Crystal & Space group & System & Functional & Result \\
\hline
(10-11)-oriented rhombohedral ordered YGa1.5Al1.5 surface & R-3m & film thickness 10.4 Å & hybrid DFT (HSE06) & vacuum work function 3.55 eV \\
orthorhombic AuCaSrSi3 & Fmmm & neutral Ca-site vacancy, 24-site supercell & MS-B86bl & electronic density of states near the Fermi level (within about 0.4 eV) 0.287 states/eV per atom \\